First-principles data

a learned potential, which relaxed it where DFT didn't run on monoclinic Cu1 F5 Mn1 (space group #15) finished: equilibrium volume predicted by a machine-learned interatomic potential = 12.67 A^3/atom, E_form (relaxed and evaluated with an ML potential) = -2.262 eV/atom, E_hull (ML potential only, no DFT relaxation) = 74 meV per atom
the learned potential PET-OMATPES, at its own relaxed structure and not DFT's run on hexagonal Al1 Eu2 Ni3 (space group #194) finished: equilibrium volume predicted by a machine-learned interatomic potential = 16.93 A^3/atom, E_form (relaxed and evaluated with an ML potential) = -0.274 eV/atom, E_hull (ML potential only, no DFT relaxation) = 43 meV per atom
the learned potential PET-MAD, at its own relaxed structure and not DFT's run on orthorhombic H7 Na1 Rh2 (space group #65) finished: equilibrium volume predicted by a machine-learned interatomic potential = 7.92 A^3/atom, E_form (relaxed and evaluated with an ML potential) = -0.102 eV/atom, E_hull (ML potential only, no DFT relaxation) = 57 meV per atom
a learned potential, which relaxed it where DFT didn't run on tetragonal Al2 Sn1 Te4 (space group #97) finished: equilibrium volume predicted by a machine-learned interatomic potential = 30.14 A^3/atom, E_form (relaxed and evaluated with an ML potential) = -0.452 eV/atom, E_hull (ML potential only, no DFT relaxation) = 43 meV per atom
a learned potential, which relaxed it where DFT didn't run on hexagonal Be1 C1 Ti1 (space group #194) finished: equilibrium volume predicted by a machine-learned interatomic potential = 8.58 A^3/atom, E_form (relaxed and evaluated with an ML potential) = -0.600 eV/atom, E_hull (ML potential only, no DFT relaxation) = 35 meV per atom
a learned potential, which relaxed it where DFT didn't run on Ba3Mn2O5 (space group I213) finished: equilibrium volume predicted by a machine-learned interatomic potential = 20.41 A^3/atom, E_form (relaxed and evaluated with an ML potential) = -2.246 eV/atom, E_hull (ML potential only, no DFT relaxation) = 327 meV per atom
the learned potential PET-OMATPES, at its own relaxed structure and not DFT's run on tetragonal Co8 S8 Tl3 (space group #139) finished: equilibrium volume predicted by a machine-learned interatomic potential = 17.73 A^3/atom, E_form (relaxed and evaluated with an ML potential) = -0.371 eV/atom, E_hull (ML potential only, no DFT relaxation) = 57 meV per atom
a learned potential, which relaxed it where DFT didn't run on tetragonal Bi1 K1 Ni6 Te1 (space group #99) finished: equilibrium volume predicted by a machine-learned interatomic potential = 17.48 A^3/atom, E_form (relaxed and evaluated with an ML potential) = -0.110 eV/atom, E_hull (ML potential only, no DFT relaxation) = 124 meV per atom